We ran PET-OMat-S (machine-learned potential) on cadmium substituting for gold (2-fold site) in Au2PbP2 [Cmcm] (site fraction 1/12) and found that its substitutional energy is 0.6 eV.
We ran PBEsol on a neutral interstitial oxygen atom in Ti5C2N3 [R-3m] (40 atoms per supercell, pure elements as reference) and found that its energy of formation is 2.2 eV.
When the (11-20) surface of Al2AsBi [P3m1] (6.4 Å film) is calculated with PBE+D3, the conduction band minimum below the vacuum level is 4.4 eV.
We ran rev-vdW-DF2 on a neutral native germanium interstitial in trigonal Ge2Bi2Te5 (36 atoms per supercell, pure elements as reference) and found that its energy of formation is 1.8 eV.
We ran MACE-MPA-0 (machine-learned potential) on the (010) surface of TiSiO4 [Cmmm] (9.6 Å film) and found that its surface energy σ is 0.9 J m-2.
We ran PET-OMat-S (machine-learned potential) on Mg5Zn2Se7 [Immm] and found that its E_form is -1.0 eV per atom.
When ordered Sn0.125Si0.375Ge0.5 [P-43m] is calculated with MACE-MPA-0 (machine-learned potential), the E_form is 0.1 eV per atom.
We ran SevenNet-0 (machine-learned potential) on NbSb3O10 [Cm] and found that its volume per atom is 14 Å3/atom.
We ran PBEsol on a neutral vacancy on the germanium sublattice (site 4 of 11) in Ge11Si [P3m1] (36-atom host supercell, Ge-rich regime) and found that its energy of formation is 2.1 eV.
We ran HSE06@PBE on 4H-SiC (10-10) (5.3 Å thick hydrogen-passivated film) and found that its conduction band minimum below the vacuum level is 1.5 eV.
We ran PBE+U on a sheet of Cr4O4BrCl3 (remark: doubtful: it includes the strain energy of another functional's geometry) and found that its enthalpy of mixing from the two-dimensional end members CrOBr and CrOCl of the same structure type is -0.647 meV/atom.
When the (010) surface of WGeSi [Cmcm] (12.1 Å film) is calculated with PW91, the DOS within ~0.2 eV of E_F is 0.491 states/eV per atom.